First-principles data

| Formula | Symmetry | Theory | Result |
|---|---|---|---|
| rhombohedral ZnNiTe | R3m | r2SCAN+rVV10 | Im ε_inter at ħω = 3 eV 6.2; Im ε_inter at ħω = 5 eV 8.6 |
| Zr4BiSb | I4mm | DFT (r2SCAN) | Im ε_inter at ħω = 3 eV 12; Im ε_inter at ħω = 5 eV 13 |
| Er2Al | Pnma | DFT (r2SCAN) | Im ε_inter at ħω = 3 eV 13; Im ε_inter at ħω = 5 eV 5.3 |
| low-temperature LaIr2Si2 | - | DFT (r2SCAN) | Im ε_inter at ħω = 3 eV 13; Im ε_inter at ħω = 5 eV 10 |
| monoclinic ScPd4Sn | C2/m | DFT (r2SCAN) | Im ε_inter at ħω = 3 eV 13; Im ε_inter at ħω = 5 eV 7.0 |
| cubic La3RuBr3 | I4132 | r2SCAN+rVV10 | Im ε_inter at ħω = 3 eV 6.0; Im ε_inter at ħω = 5 eV 5.8 |
| monoclinic Nb2Te3 | P21/m | DFT (r2SCAN) | Im ε_inter at ħω = 3 eV 15; Im ε_inter at ħω = 5 eV 11 |
| Au8In3Ga2 | C2/m | DFT (r2SCAN) | Im ε_inter at ħω = 3 eV 7.3; Im ε_inter at ħω = 5 eV 4.2 |
| orthorhombic YSc2Cu4Si4 | Immm | DFT (r2SCAN) | Im ε_inter at ħω = 0.5 eV 35; Im ε_inter at ħω = 0.75 eV 22; Im ε_inter at ħω = 1 eV 18; Im ε_inter at ħω = 1.25 eV 16; Im ε_inter at ħω = 1.5 eV 17; Im ε_inter at ħω = 2 eV 21 |
| tetragonal NbRh5In4 | P4/mmm | DFT (r2SCAN) | Im ε_inter at ħω = 0.5 eV 65; Im ε_inter at ħω = 0.75 eV 41; Im ε_inter at ħω = 1 eV 24; Im ε_inter at ħω = 1.25 eV 22; Im ε_inter at ħω = 1.5 eV 20; Im ε_inter at ħω = 2 eV 17 |
| rhombohedral Cu6Si | R-3m | DFT (r2SCAN) | Im ε_inter at ħω = 3 eV 9.4; Im ε_inter at ħω = 5 eV 6.9 |
| rhombohedral Sb3As2 | R-3m | r2SCAN+rVV10 | Im ε_inter at ħω = 3 eV 2.8; Im ε_inter at ħω = 5 eV 0.93 |